DFT results

We ran PBEsol on ScCdGaAl [Pmmm] and found that its transverse speed of sound in a polycrystal is 3.087 km/s and its elastic Debye temperature is 388.6 K.